Computed values

crystal, space group, theory, effective density of valence states at 300 K [per cm³], distance to the next valence band of its spin [eV], distance to the valence top of the other spin [eV]
zinc indium chromium oxide (ZnIn2CrO6), "P1, no. 1", r2SCAN+U, 3e+20, 0.13, 0.45
thallium barium uranium chloride (Tl2BaUCl8), "Pmmm, no. 47", r2SCAN+rVV10, 5.6e+19, 0.22, 0.54
CaFeV(P2O7)2, "P1, no. 1", r2SCAN+U, 7.3e+20, 0.08, 1.34
CsZnVP6O18, "P1, no. 1", r2SCAN+U, 7e+20, 0.06, 1.18